Calculations on a complex of a S-on-C substitution and a vanadium-on-Si substitution in 4H-SiC (4H polytype, charge +2, spin 1/2, on the quasi-cubic site of C and the quasi-cubic site of Si, about Cs symmetry, nucleus: V with 4 C at 1.88 to 2.33 Å, 1 S at 2.38 Å and 1 Si at 2.61 Å, part of the defect and with the most spin) with PBEsol on HSE06 geometries (remark: transition-metal guests' couplings missed their lab check; the orbital term is left out, and may be large) yield an isotropic ⁵¹V hyperfine coupling a of -96.1 MHz and an axial ⁵¹V hyperfine coupling b (A∥ = a + 2b) of -74.5 MHz.

With HISS + one-dimensional multiphonon theory with HSE06 coupling, we obtain for a N interstitial in Al1 N1 (net magnetization 2 μB (q = +1), 1 μB (q = 0)) (remark: such values missed their lab check badly, and real capture can be far faster) a direct multiphonon capture cross-section at 300 K (hole capture at charge 0) of 2.5e-19 cm².

With one-shot HSE06 on r2SCAN+rVV10 orbitals and geometries, we obtain for an unsupported (110) slab of rutile TiO₂ (space group P42/mnm) containing 6 cation layers (p(2×1), clean surfaces, 2 substitutional Nd at Ti sites with 1 O vacancy per 38 Å² cell, dopants in the middle of the film) (remark: not checked against measurements; the k-mesh can miss a band edge; 4f levels left out) an ionisation energy (face with the higher vacuum level) of 8.57 eV and an ionisation energy (face with the lower vacuum level) of 8.12 eV.

With CCSD(T)//ωB97X-D3(BJ), we obtain for the gas-phase dissociative electron attachment e⁻ + TaF5(AsH3) → TaF4(AsH3) + F⁻ (remark: not checked against measurements) a thermochemical threshold energy at 0 K of 2.86 eV.

With r2SCAN+rVV10, we obtain for the etch step (*O)3SiF + HF(g) + NH3(g) → (*O)2SiF2 + *OH + NH3(g) (HF breaking the Si-O back bond, with NH3 as the proton's relay) on hydroxylated α-cristobalite SiO₂(101) with 4.9 single silanols per nm² (periodic surface cell, 1.63 nm² in area) (remark: not checked against measurements; a better way to the gas may need less) a desorption energy of the gaseous product of 0.67 eV.

With RPBE//r2SCAN+rVV10, we obtain for the reaction PH2C(CH3)3(g) → PHC(CH3)3* + H* (dissociative adsorption; PHC(CH3)3 goes to the Si rest atom and H to the Si adatom) at an adatom and the nearest rest atom (bare Si and bare Si) on clean Si(111)-(2×2) adatom reconstruction (slab model with a 1.54 nm² lateral cell) (remark: r2SCAN+rVV10 missed its lab check on barriers; the path was followed in a higher electronic state) a transition-state energy (relative to the separated reactants) of 0.07 eV and a reverse barrier of 1.16 eV.

Calculations on an O vacancy near the interface of orthorhombic HfO2(100) on amorphous SiO2 (4.4 Å into the amorphous SiO2 from interface 1, at a site bonded to 2 Si) with hybrid DFT (HSE06) (remark: one site in one model) yield a net spin moment (charge state +2) of 0.00 μB and a shortest distance across the vacancy, Si-Si (charge state +2) of 5.99 Å.

Calculations on the formation of 2 SiH₃_ads from Si₂H₆_ads on the Mo(110) surface initially covered with 2.3 × 10¹⁴ Cp per cm² (slab area 1.75 × 10⁻¹⁴ cm² per cell) with harmonic transition-state theory on RPBE//rev-vdW-DF2 (remark: an adsorbed state may be short-lived; it may split as it lands; the path may rise further; only an estimate, as no saddle converged; the reactant is unbound in this method, so this means little) yield a log10 of the forward rate constant in s⁻¹ (200 °C) of 9.1, a log10 of the forward rate constant in s⁻¹ (300 °C) of 9.6 and a log10 of the forward rate constant in s⁻¹ (400 °C) of 9.9.

Calculations on one NH3 molecule in vitreous GeO₂ (at one cell's bottleneck, in a ring of 11 Ge and 11 O atoms, centred 2.21 Å from the nearest atom of the undisturbed glass, closest contact H to O 1.84 Å) with r2SCAN+rVV10 (remark: not checked against measurements; a learned potential made the glass; a lower path may be missing) yield a barrier to permeation (highest point of the easiest path through the glass, relative to the free gas) of 0.16 eV, a barrier to diffusion (highest point of the easiest path through the glass, relative to the lowest site) of 1.39 eV and a zero-point correction to the barrier to permeation of 0.12 eV.

Calculations on the etch reaction ZnF2(s) + N2H4(g) → ZnF2(N2H4)(g) of bulk crystalline ZnF₂ [P42/mnm] with HSE06-D3(BJ)//r2SCAN+rVV10 (remark: only r2SCAN+rVV10 has a lab check's verdict) yield an overall reaction energy per atom removed of 1.55 eV.

With HSE06-D3(BJ)//r2SCAN+rVV10, we obtain for the reaction Zr(C2H5)* + F* + Zn(C2H5)2(g) → Zr(C2H5)2* + ZnF(C2H5)(g) at a top Zr atom (originally bonded to 6 F; already out on the surface, 6.4 Å from its lattice site) on fluorinated monoclinic ZrO₂(-111) surface at a F coverage of 18.0 nm⁻² (on a reconstructed surface, cell area 1.33 nm²) (remark: not checked against measurements; includes a rearrangement of the surface; the surface has many rebuilt forms, and lower ones may exist; the surface is metastable, as it has a lower form) a reaction energy of the ligand's uptake of 1.14 eV.

Calculations on substitutional Al on the C site at the 30° Shockley partial dislocation in C [Fd-3m, no. 227] (Burgers vector 1/6⟨112⟩, line along ⟨110⟩, glide plane (111), core structure: glide set, with its core atoms paired along the line, one defect per 10.1 Å of line) with HSE06 on r2SCAN geometries (remark: the same calculation in r2SCAN missed its lab check in Si) yield a binding energy to the dislocation (positive if they attract, charge -1) of 2.38 eV, a binding energy to the dislocation (positive if they attract, charge +1) of 3.18 eV and a binding energy to the dislocation (positive if they attract, charge 0) of 2.75 eV.